DFT results

Formula, Space group, System, Method, Remark, a_iso(²⁷Al) [MHz], Axial part b of the aluminum-27 hyperfine interaction (A∥ = A_iso + 2b) [MHz]
wurtzite AlN, P63mc, "B on Al's site next to C on N's site, charge 0, spin 1/2, about C1 symmetry, nucleus: Al with 3 N at 1.87 to 1.90 Å and 1 C at 2.00 Å, 2.0 Å from the atom with the most spin", r²SCAN on HSE06 geometries, the isotropic part lacks core polarization, -23.1, 2.21